Q: What does RPBE on r2SCAN geometries give for Pt on Nb's site in Nb4N3 (I4/mmm) (the lowest of the inequivalent sites) (remark: not checked against measurements)?
A: The solution energy (against bulk Pt and bulk Nb) is 2.71 eV.

Q: What does RPBE on rescaled r2SCAN geometries give for Cl bound to the O vacancy in RuO2 (P4_2/mnm) (Cl next to 3 Ru and 5 O, including the vacancy's formation, Cl taken from Cl2 gas, removed O referred to the pure element) (remark: not checked against measurements; run without spin, though r2SCAN would give the crystal moments)?
A: The solution energy (without zero-point energy) is 2.65 eV and the solution energy (with zero-point energy from r2SCAN) is 2.70 eV.

Task: estimate the PBEsol on r2SCAN geometries result for the Pd_Ti defect in TiSi (Pnma) (remark: not checked against measurements).
Answer: solution energy (against bulk Pd and bulk Ti) 1.83 eV

Q: What does RPBE on rescaled r2SCAN geometries give for the O_i defect in Ta2C (P-3m1) (most stable site, O taken from O2 gas) (remark: not checked against measurements)?
A: The solution energy (without zero-point energy) is -1.64 eV and the solution energy (with zero-point energy from r2SCAN) is -1.57 eV.

Task: estimate the r²SCAN result for low-density a-SiO2 with one extra Co atom (charge +2, Fermi level at mid-gap, mean over cells' lowest sites) (remark: not checked against measurements; the glass is a bond-switching model).
Answer: solution energy (against bulk Co) 4.28 eV and solution energy (against a free Co atom) -0.35 eV

Task: estimate the optB86b-vdW on r2SCAN geometries result for the Sn_i defect in TaC (Fm-3m) (remark: not checked against measurements; it pushes an atom of C off its site).
Answer: solution energy (against bulk Sn) 12.80 eV

Task: estimate the DD-PBE0 on r2SCAN geometries result for an extra Au atom in amorphous Al2O3 (charge +2, Fermi level at mid-gap, mean over cells' lowest sites) (remark: not checked against measurements; a learned potential made the glass).
Answer: solution energy (against a free Au atom) 0.98 eV

Q: What does r²SCAN give for C bound to the N vacancy in Ta4N3 (I4/mmm) (the lowest of the inequivalent N sites, C next to 6 Ta, including the vacancy's formation, C taken from CH4 with release of H2, removed N referred to the pure element) (remark: not checked against measurements)?
A: The solution energy (without zero-point energy) is 2.21 eV and the solution energy (with zero-point energy) is 1.67 eV.